Simulation summary

* amorphous Nb2O5, one H2O molecule, at one cell's lowest site, centred 2.4 Å from the nearest atom of the undisturbed glass, closest contact H to O 1.64 Å: rev-vdW-DF2 on r2SCAN+rVV10 geometries (remark: not checked against measurements; a learned potential made the glass; for the intact gas, which may also react with the glass) incorporation energy relative to the isolated gas species (negative if bound) -1.30 eV
* RuSi (space group Pm-3m), Ga on Ru's site: optB86b-vdW on r2SCAN geometries (remark: not checked against measurements; may not be converged with the cell's size) dissolution energy of Ga with elemental bulk Ga and Ru as reference states 3.85 eV